CsMgAsS3 (P21/m); r2SCAN+rVV10; electric field gradient V_zz at Cs -9.44 ×10²¹ V/m²; η_Q(Cs) 0.40; Cs quadrupolar coupling constant C_Q (absolute value) 0.783 MHz; frequency of the uppermost Cs NQR line 0.165 MHz; electric field gradient V_zz at As -15.9 ×10²¹ V/m²; η_Q(As) 0.07
CoPt6Zn (P4/mmm); r2SCAN; electric field gradient V_zz at Co -3.30 ×10²¹ V/m²; η_Q(Co) 0.00; Co quadrupolar coupling constant C_Q (absolute value) 33.5 MHz; frequency of the uppermost Co NQR line 7.18 MHz; electric field gradient V_zz at Zn 0.33 ×10²¹ V/m²; η_Q(Zn) 0.00
Rb3Mg2Cl7 (I4/mmm); r2SCAN+rVV10; electric field gradient V_zz at Mg -0.26 ×10²¹ V/m²; η_Q(Mg) 0.00; Mg quadrupolar coupling constant C_Q (absolute value) 1.26 MHz; frequency of the uppermost Mg NQR line 0.378 MHz
Pu2H2I3Br (P3m1); r2SCAN+rVV10; electric field gradient V_zz at Br 3.66 ×10²¹ V/m²; η_Q(Br) 0.17; Br quadrupolar coupling constant C_Q (absolute value) 27.3 MHz; frequency of the uppermost Br NQR line 13.7 MHz